DFT results

With r²SCAN, we obtain for Al₃GaP₄S₁₂Se₄ [P1] (biaxial ε_∥ = +1%, (001) plane) a m_h* (harmonic average over directions) of 0.973 m0, an E_strain of 0.701 meV atom⁻¹ and a mean in-plane stress σ_∥ (positive = tensile) of 0.529 GPa.
Calculations on Pb3Hg2S4Se [I-4m2] with r²SCAN yield a m_h* (harmonic average over directions) of 0.845 m0.
Calculations on CaGeTe2 [Fd-3m] with PBEsol yield a lowest photon energy hν with α ≥ 10 μm⁻¹ of 1.865 eV, a reflectance at 589 nm of 49.69 %, a real refractive index (589 nm) of 5.525, an extinction coefficient κ (λ = 589 nm) of 1.165, a real refractive index (193 nm) of 0.576 and an extinction coefficient κ (λ = 193 nm) of 1.663.
With PET-OMat-S (machine-learned potential), we obtain for HHoTe [P6̄m2] (remark: not the ground state) a frequency of the lowest Γ-point optical mode (negative values denote imaginary frequencies) of 138.5 cm-1.
Calculations on AsLiSSe [Cm] ((100) biaxial strain, ε_∥ = +1%, ε_⊥ = 0) with PBEsol yield a conduction-band effective mass of 0.10 m0.
With rVV10, we obtain for C₆H₄Br₂O₂Se [Pc] (at 0.5 GPa) (remark: doubtful: two programs disagree under rVV10) a m_h* (harmonic average over directions) of 4.558 m0.
Calculations on Ag₂CdSe₂SnTe₂ [Aem2] with PET-OMat-S (machine-learned potential) yield a cell volume per atom of 32.1 Å³/atom.
Calculations on Ti5S2Se8 [C2/m] with rev-vdW-DF2 yield a cell volume per atom of 21.0 Å³/atom.
With HSE06, we obtain for scandium iron aluminum silicide (Sc₂FeAl₄Si₂) [I4/mmm] a cell volume per atom of 16.4 Å³/atom.
Calculations on titanium molybdenum silicide (Ti₃MoSi₂) [P3̄m1] with PET-OMat-S (machine-learned potential) (remark: without LO-TO splitting) yield an ω_max(Γ) of 375 cm-1.
With r²SCAN, we obtain for cobalt nickel selenide (Co₅NiSe₈) [F4̄3m] an E_form of -0.34 eV per atom.
Calculations on Ge₂Si₃Sn₃ [P3m1] with GFN1-xTB (tight binding) yield a frequency of the lowest Γ-point optical mode (negative values denote imaginary frequencies) of 15.16 cm-1.
Calculations on HgSeSn₄Te₄ [I4mm] with BEEF-vdW yield a density of electronic states g(E) within roughly 0.2 eV on either side of the Fermi level of 0.289 states/eV per atom.
Calculations on titanium hafnium vanadium oxide (TiHf₂VO₈) [C222] with MACE-MPA-0 (machine-learned potential) yield a frequency of the lowest Γ-point optical mode (negative values denote imaginary frequencies) of -163.5 cm-1.
Calculations on ZrSi2 [Cmcm] (+1% biaxial strain in the (010) plane) with PBEsol yield a density of electronic states g(E) within roughly 0.2 eV on either side of the Fermi level of 0.232 states/eV per atom, an E_strain of 3.054 meV atom⁻¹ and a mean in-plane stress σ_∥ (positive = tensile) of 2.959 GPa.
Calculations on hafnium zirconium nickel germanide (HfZr₂Ni₄Ge₄) [Immm] ([100] axis strained by +1%, remaining dimensions unchanged) with PBEsol yield a density of electronic states g(E) within roughly 0.4 eV on either side of the Fermi level of 0.438 states/eV per atom, an E_strain of 1.335 meV atom⁻¹ and an applied uniaxial stress (σ > 0 for tension) of 2.869 GPa.